Calculated properties

1. protonolysis reaction AlH(CH₃)Cl(g) + HCl(g) → AlHCl₂(g) + CH₄(g): transition-state theory with Eckart tunneling on PW6B95-D3(BJ)//ωB97X-D3(BJ) (remark: the same calculation in ωB97M-V missed its lab check on rates) log₁₀[k_∞(100 °C)/(cm³ molec⁻¹ s⁻¹)] -14.4, log₁₀[k_∞(200 °C)/(cm³ molec⁻¹ s⁻¹)] -14.1, log₁₀[k_∞(300 °C)/(cm³ molec⁻¹ s⁻¹)] -13.9, log₁₀[k_∞(400 °C)/(cm³ molec⁻¹ s⁻¹)] -13.7
2. the gas-phase reaction MoCp2 + Si(OH)(NH2)3 → MoH(OSi(NH2)3)Cp2, second reactant: a molecular model of a silanol on nitride; surface modeled: silicon nitride: transition-state theory with Eckart tunneling on PW6B95-D3(BJ)//ωB97X-D3(BJ) (remark: not checked against measurements; needs a change of spin, so may be far slower; another path, which needs no crossing of spins, may set the rate) log10 of the high-pressure rate constant k_∞ (cm³ molecule⁻¹ s⁻¹) on the singlet potential energy surface at T = 100 °C -20.2, log10 of the high-pressure rate constant k_∞ (cm³ molecule⁻¹ s⁻¹) on the singlet potential energy surface at T = 200 °C -19.5, log10 of the high-pressure rate constant k_∞ (cm³ molecule⁻¹ s⁻¹) on the singlet potential energy surface at T = 300 °C -18.9, log10 of the high-pressure rate constant k_∞ (cm³ molecule⁻¹ s⁻¹) on the singlet potential energy surface at T = 400 °C -18.5
3. SiHCl₃(g) + Si(CH₃)₃(N(CH₃)₂)(g) → SiCl₃N(CH₃)₂(g) + SiH(CH₃)₃(g): transition-state theory with Eckart tunneling on PW6B95-D3(BJ)//ωB97X-D3(BJ) (remark: not checked against measurements) log₁₀[k_∞(100 °C)/(cm³ molec⁻¹ s⁻¹)] -30.1, log₁₀[k_∞(200 °C)/(cm³ molec⁻¹ s⁻¹)] -27.2, log₁₀[k_∞(300 °C)/(cm³ molec⁻¹ s⁻¹)] -25.4, log₁₀[k_∞(400 °C)/(cm³ molec⁻¹ s⁻¹)] -24.0
4. the gas-phase oxidative addition Rh(hfac)(CO)2 + Si2H6 → Rh(SiH3)2(hfac)(CO)2, hfac: hexafluoroacetylacetonate: transition-state theory with Eckart tunneling on ωB97M-V//ωB97X-D3(BJ) (remark: this method missed its lab check on rates; may be far slower at low pressure) log₁₀[k_∞(100 °C)/(cm³ molec⁻¹ s⁻¹)] -24.5, log₁₀[k_∞(200 °C)/(cm³ molec⁻¹ s⁻¹)] -22.5, log₁₀[k_∞(300 °C)/(cm³ molec⁻¹ s⁻¹)] -21.1, log₁₀[k_∞(400 °C)/(cm³ molec⁻¹ s⁻¹)] -20.1
5. protonolysis reaction GeCl₃I(g) + HI(g) → GeCl₂I₂(g) + HCl(g): transition-state theory with Eckart tunneling on PW6B95-D3(BJ)//ωB97X-D3(BJ) (remark: the same calculation in ωB97M-V missed its lab check on rates) log₁₀[k_∞(100 °C)/(cm³ molec⁻¹ s⁻¹)] -31.2, log₁₀[k_∞(200 °C)/(cm³ molec⁻¹ s⁻¹)] -27.4, log₁₀[k_∞(300 °C)/(cm³ molec⁻¹ s⁻¹)] -24.9, log₁₀[k_∞(400 °C)/(cm³ molec⁻¹ s⁻¹)] -23.1
6. homogeneous gas reaction GeH₄ + CF₃ → GeH₃ + CHF₃ (abstraction route): transition-state theory with Eckart tunneling on r²SCAN-D4//ωB97X-D3(BJ) log₁₀[k_∞(100 °C)/(cm³ molec⁻¹ s⁻¹)] -12.5, log₁₀[k_∞(200 °C)/(cm³ molec⁻¹ s⁻¹)] -12.4, log₁₀[k_∞(300 °C)/(cm³ molec⁻¹ s⁻¹)] -12.3, log₁₀[k_∞(400 °C)/(cm³ molec⁻¹ s⁻¹)] -12.2
7. the gas-phase protolysis GaH(CH3)2 + H2 → GaH2(CH3) + CH4: transition-state theory with Eckart tunneling on PBE0-D3(BJ)//ωB97X-D3(BJ) (remark: the same calculation in ωB97M-V missed its lab check on rates) log₁₀[k_∞(100 °C)/(cm³ molec⁻¹ s⁻¹)] -28.0, log₁₀[k_∞(200 °C)/(cm³ molec⁻¹ s⁻¹)] -24.8, log₁₀[k_∞(300 °C)/(cm³ molec⁻¹ s⁻¹)] -22.5, log₁₀[k_∞(400 °C)/(cm³ molec⁻¹ s⁻¹)] -21.0
8. gas-phase protolysis Pt(CH3)(NH2)2Cp + NH3 → Pt(NH2)3Cp + CH4: transition-state theory with Eckart tunneling on PW6B95-D3(BJ)//ωB97X-D3(BJ) (remark: the same calculation in ωB97M-V missed its lab check on rates) log₁₀[k_∞(100 °C)/(cm³ molec⁻¹ s⁻¹)] -38.5, log₁₀[k_∞(200 °C)/(cm³ molec⁻¹ s⁻¹)] -33.4, log₁₀[k_∞(300 °C)/(cm³ molec⁻¹ s⁻¹)] -30.0, log₁₀[k_∞(400 °C)/(cm³ molec⁻¹ s⁻¹)] -27.5
9. MoO₂Cl₂ + SiF₄ → MoO₂ClF + SiClF₃ (gas-phase ligand exchange): transition-state theory with Eckart tunneling on PBE0-D3(BJ)//ωB97X-D3(BJ) (remark: not checked against measurements) log₁₀[k_∞(100 °C)/(cm³ molec⁻¹ s⁻¹)] -29.5, log₁₀[k_∞(200 °C)/(cm³ molec⁻¹ s⁻¹)] -26.4, log₁₀[k_∞(300 °C)/(cm³ molec⁻¹ s⁻¹)] -24.3, log₁₀[k_∞(400 °C)/(cm³ molec⁻¹ s⁻¹)] -22.8
10. protonolysis reaction W(CH₃O)Cl₄(g) + CH₃OH(g) → W(CH₃O)₂Cl₃(g) + HCl(g): transition-state theory with Eckart tunneling on ωB97M-V//ωB97X-D3(BJ) (remark: this method missed its lab check on rates; overstated, as the saddle lies below the reactants; strong spin-orbit coupling is left out) log₁₀[k_∞(100 °C)/(cm³ molec⁻¹ s⁻¹)] -12.5, log₁₀[k_∞(200 °C)/(cm³ molec⁻¹ s⁻¹)] -13.0, log₁₀[k_∞(300 °C)/(cm³ molec⁻¹ s⁻¹)] -13.3, log₁₀[k_∞(400 °C)/(cm³ molec⁻¹ s⁻¹)] -13.4
11. the gas-phase protolysis SiCl4 + PH3 → PH2SiCl3 + HCl: transition-state theory with Eckart tunneling on PW6B95-D3(BJ)//ωB97X-D3(BJ) (remark: the same calculation in ωB97M-V missed its lab check on rates) log₁₀[k_∞(100 °C)/(cm³ molec⁻¹ s⁻¹)] -36.4, log₁₀[k_∞(200 °C)/(cm³ molec⁻¹ s⁻¹)] -31.4, log₁₀[k_∞(300 °C)/(cm³ molec⁻¹ s⁻¹)] -28.1, log₁₀[k_∞(400 °C)/(cm³ molec⁻¹ s⁻¹)] -25.7
12. vapor-phase protolysis AlH(CH₃)₂ + (CH₃)₂NNH₂ -> AlH(CH₃N(CH₃)NH)(CH₃) + CH₄: transition-state theory with Eckart tunneling on r²SCAN-D4//ωB97X-D3(BJ) (remark: the same calculation in ωB97M-V missed its lab check on rates) log₁₀[k_∞(100 °C)/(cm³ molec⁻¹ s⁻¹)] -14.7, log₁₀[k_∞(200 °C)/(cm³ molec⁻¹ s⁻¹)] -14.9, log₁₀[k_∞(300 °C)/(cm³ molec⁻¹ s⁻¹)] -14.9, log₁₀[k_∞(400 °C)/(cm³ molec⁻¹ s⁻¹)] -14.9